Computed values

[LAK] Mo3Au (space group Pm-3n, no. 223): DOS near E_F (about ±0.2 eV) = 0.682 states/eV per atom